1. hexagonal SiC (silicon carbide) (P63mc, hexagonal), H interstitial at the C-core 90° basal Shockley partial dislocation, 4H polytype, Burgers vector 1/3⟨1-100⟩, line along ⟨11-20⟩, glide plane (0001), core structure: glide set, with the double-period reconstruction, one defect per 12.3 Å of line: r²SCAN d_NN(H), bulk, q = +1 1.11 Å, net charge on the hydrogen atom from Löwdin population analysis, for the bulk defect with total charge +1 0.27 e
2. cubic Mo (molybdenum) (Im-3m, cubic), interstitial hydrogen atom at the 71° 1/2⟨111⟩ dislocation (mixed character), 1/2⟨111⟩(110) slip system, dislocation line along ⟨111⟩, one defect every 8.1 Å along the dislocation: GGA-PBEsol shortest interatomic distance to H in the bulk crystal 1.82 Å, net charge on the hydrogen atom from Löwdin population analysis, in the bulk -0.13 e
3. W (Im-3m), interstitial H at the 1/2⟨111⟩ edge dislocation, Burgers vector 1/2⟨111⟩, line along ⟨112⟩, glide plane (110), one defect per 7.7 Å of line: GGA-PBEsol d_NN(H) at the dislocation core 1.92 Å, Löwdin charge on H at the dislocation core -0.14 e, distance from the dislocation core center to the most stable site 2.1 Å, Voronoi excess volume of its most favourable core site before segregation 9.6 %
4. cubic GaAs (gallium(III) arsenide) (F-43m, cubic), H interstitial at the As-core 30° Shockley partial dislocation, Burgers vector 1/6⟨112⟩, line along ⟨110⟩, glide plane (111), core structure: glide set, with its core atoms paired along the line, one defect per 16.0 Å of line: r²SCAN d_NN(H), bulk, q = +1 1.54 Å, net charge on the hydrogen atom from Löwdin population analysis, for the bulk defect with total charge +1 -0.03 e